HSE predicts that a Cu_Hf center in monoclinic hafnia (charge 0, spin 1/2, about C1 symmetry, nucleus: O with 3 Hf at 2.07 to 2.15 Å, 2.66 Å from the atom with the most spin) (remark: a lower, rearranged state exists) has a principal component of A(¹⁷O) with the smallest absolute value of -0.45 MHz, a ¹⁷O principal hyperfine coupling constant (middle by magnitude) of -0.78 MHz, a ¹⁷O principal hyperfine coupling constant (largest in magnitude) of -15.3 MHz and a core-polarization contribution to the ¹⁷O isotropic hyperfine coupling constant of 3.92 MHz.
HSE gives Zn on In's site next to interstitial H in bixbyite In2O3 in Ia-3 (charge +1, spin 1/2, on the In site with 6 O at a mean 2.19 Å, about C1 symmetry, nucleus: O with 3 In at 2.16 to 2.27 Å, with the most spin) a principal component of A(¹⁷O) with the smallest absolute value of 74.0 MHz, a ¹⁷O principal hyperfine coupling constant (middle by magnitude) of 74.6 MHz, a ¹⁷O principal hyperfine coupling constant (largest in magnitude) of -289 MHz and a core-polarization contribution to the ¹⁷O isotropic hyperfine coupling constant of 105 MHz.